- one chlorine atom introduced into the amorphous Ti$_{42}$Si$_{8}$N$_{50}$ structure, in one cell, at the highest saddle of the easiest endless path, with nearby atoms Si 2.08, Ti 2.35, Ti 2.67, Ti 2.73 Å away, without zero-point energy: PBEsol on rescaled r2SCAN geometries (remark: not checked against measurements; the glass itself settled at a site, which makes this unsure; a site's energy may be too low, if the glass itself settled; the glass itself settled at a saddle, which makes this unsure; a most stable site has a host atom moved to another place, and a lower one may have been missed; for H in metallic glasses such barriers are mostly above the measured ones; a learned potential made the glass) E$_{a}$ for diffusion 3.99 eV
- clean (0001) surface of ruthenium, reaction [C6H17N2Si]* + HfI4 → I* + [C6H17N2Si]HfI3* at a full inhibitor layer of bis(dimethylamino)dimethylsilane (bound by SiMe2(NMe2)2 → SiC6H17N2* + ½ H2; 1.9 per nm²), 1.57 nm² surface unit cell, gas-phase pressure of 10 Pa: transition-state theory on rev-vdW-DF2//r2SCAN+rVV10 (remark: not checked against measurements; a higher saddle may lie on the way; an unconfirmed saddle; the product can fall back, so it assumes a further step that takes 1 s; with estimated vibrations) log₁₀ of the net reaction rate per surface site (s⁻¹) at 150 °C, side reactions ignored -4.5, log₁₀ of the net reaction rate per surface site (s⁻¹) at 250 °C, side reactions ignored -4.7, log₁₀ of the net reaction rate per surface site (s⁻¹) at 350 °C, side reactions ignored -6.2
- HfO$_{2}$:Al (Pca2₁, 6.25% cation-site substitution, 1.56% of O sites vacant for charge balance), Hf$_{30}$Al$_{2}$O$_{63}$ SQS (one configuration), (111) film, in-plane strain 0% biaxial, single domain, long axis labelled 1, polarization axis labelled 3 with its sense taken from the fluorite parent: r2SCAN+rVV10 (remark: not checked against measurements) stiffness tensor element c$_{11}$ 336 GPa, stiffness tensor element c$_{22}$ 400 GPa, stiffness tensor element c$_{33}$ 406 GPa, stiffness tensor element c$_{23}$ 133 GPa, stiffness tensor element c$_{13}$ 98 GPa, stiffness tensor element c$_{12}$ 130 GPa
- gas-phase dissociative electron attachment e⁻ + SeHPh → SeH⁻ + Ph: B2GP-PLYP-D3(BJ)//ωB97X-D3(BJ) (remark: not checked against measurements) thermodynamic threshold energy at 0 K 1.13 eV
- gaseous RuBr4, name: ruthenium tetrabromide: r2SCAN-D4//ωB97X-D3(BJ) (remark: not checked against measurements) IP_vert 8.60 eV, first adiabatic ionization energy 8.64 eV, electron affinity at the fixed neutral geometry 2.77 eV
- InGaZnO$_{4}$ in the amorphous phase, O atom (bonded to 1 In and 2 Zn; 3.77 Å from the defect) at an O vacancy holding two H (charge +2; as one H on metal and a hydroxyl; the missing O was bonded to 3 In; nearest metals In at 2.0 Å, In at 2.1 Å, In at 2.3 Å, Zn at 3.1 Å and In at 3.2 Å): DFT-r2SCAN (remark: not checked against measurements; a learned potential made the glass; without the cell's charged background, about 0.2 eV higher per unit of positive charge; with the core hole its sign may differ) initial-state ΔBE(O 1s) vs. the O mean in the defect-free film -0.32 eV, change in the atom's initial-state O 1s binding energy on introducing the defect 0.20 eV
- isolated neutral O–W atom pair, lowest state found, φ defined by V(r) = (Z_1Z_2e²/4πε_0r)φ(r): scalar-relativistic r2SCAN (remark: not checked against measurements; lacks spin-orbit coupling, which matters here) interatomic screening function at 1.4 Å separation -0.000589, interatomic screening function at 1.5 Å separation -0.00103
- gaseous AlMe(OiPr)⁺, singlet, cation of: isopropoxo(methyl)aluminium: ωB97X-D3(BJ) vibrational zero-point energy 3.689 eV
- interstitial Ge atom in amorphous hydrogenated silicon nitride, a-SiN:H, containing 20 at.% H, ground-state site in each structural model, averaged over models: r2SCAN+rVV10 on r2SCAN geometries (remark: not checked against measurements; the glass is a bond-switching model; the guest binds to a flaw of the glass in some cells) transition level ε(0/+2) measured from the VBM 1.21 eV
- cyclo-C(CH$_{2}$CH$_{3}$)CH$_{2}$CH$_{2}$CH$_{2}$CH adsorbed on the Al/Ni-terminated NiAl(110) surface: rev-vdW-DF2 (remark: this method missed its lab check on binding energies) ΔG of adsorption at 200 °C and a pressure of 10 Pa, harmonic adsorbate model 0.55 eV, ΔG of adsorption at 300 °C and a pressure of 10 Pa, harmonic adsorbate model 0.81 eV, ΔG of adsorption at 400 °C and a pressure of 10 Pa, harmonic adsorbate model 1.06 eV
- H$_{2}$ on the bare cobalt (0001) surface, undissociated, 1.19 molecules/nm²: r2SCAN+rVV10 (remark: this method missed its lab check; partly dissociated, with a bond stretched by over 18%; at best metastable, as a reacted form is lower in r2SCAN+rVV10) E$_{ad}$ (negative values indicate attraction to the surface) -0.33 eV
- unsupported (001) nanosheet comprising 6 cationic layers of orthorhombic Pca21-HfO$_{2}$, biaxially strained by +1.5%, positive and negative faces capped with OH⁻ and H⁺ respectively, 1 of each per 27 Å² cell, polar axis [001]: one-shot HSE06 on r2SCAN+rVV10 orbitals and geometries (remark: this method missed its lab check; sensitive to the arrangement of H; the k-mesh can miss a band edge) ionization energy from the bulk VBM at the positive polar surface 7.68 eV, ionisation potential from the bulk valence band maximum at the negatively polarised face 7.38 eV